| compound | space group | theory | lowest optical phonon at the zone centre (negative if imaginary) [cm⁻¹] |
|---|---|---|---|
| KBiSTe | R3m | GGA-PBEsol | 70.71 |
| orthorhombic Zn5STe4 | Imm2 | Stillinger-Weber (force field) | 53.19 |
| cubic Fr2NaAsBr6 | Fm-3m | GGA-PBEsol | 20.78 |
| rhombohedral Ba2AuP | R3m | SevenNet-0 (machine-learned potential) | 46.60 |